Computed values

According to r2SCAN, Au4Ga [No. 65] has a real part of the dielectric function at 633 nm of -20 and an imaginary permittivity ε″ at 633 nm of 9.6.

According to r2SCAN+U+rVV10, titanium trichloride [No. 2] has a Pugh's ductility index (B/G) of 1.67, a speed of longitudinal sound waves of 3.52 km/s, a transverse speed of sound of 2.03 km/s, an average elastic wave velocity vm of 2.25 km/s, a Debye temperature θD of 232 K and a minimal lattice thermal conductivity (k_min) of 0.51 W/(m K).

According to r2SCAN, Ca4AgIn12 [No. 229] has a formation energy per atom of -0.38 eV per atom.

At the r2SCAN level, Sr2Pd12Si7 [No. 174] shows an imaginary part of the dielectric constant due to interband transitions at 0.5 eV of 81, an imaginary part of the dielectric constant due to interband transitions at 0.75 eV of 56, an imaginary part of the dielectric constant due to interband transitions at 1 eV of 46, an imaginary part of the dielectric constant due to interband transitions at 1.25 eV of 31, an imaginary part of the dielectric constant due to interband transitions at 1.5 eV of 22 and an imaginary part of the dielectric constant due to interband transitions at 2 eV of 16.